Calculated properties

With r²SCAN+rVV10, we obtain for Pca21-phase Hf0.5Zr0.5O2 with Mo on 12.5% and vacancies on 6.25% of the cation sites, the vacancies compensating the dopant charge (σ = 0, single SQS configuration, Zr14Hf12Mo4O64) an average transverse effective charge Z*_T of Mo of 6.71 e, an average transverse effective charge Z*_T of Hf of 5.36 e, an average transverse effective charge Z*_T of Zr of 5.43 e and an average transverse effective charge Z*_T of O of -2.61 e. Calculations on monoclinic HfO2 (P21/c) containing Mo substituents at 6.25% of cation sites, with charge neutrality kept by cation vacancies at 3.12% of cation sites (σ = 0, single SQS configuration, Hf29Mo2O64) with r²SCAN+rVV10 yield an average transverse effective charge Z*_T of Mo of 6.15 e, an average transverse effective charge Z*_T of Hf of 5.20 e and an average transverse effective charge Z*_T of O of -2.55 e.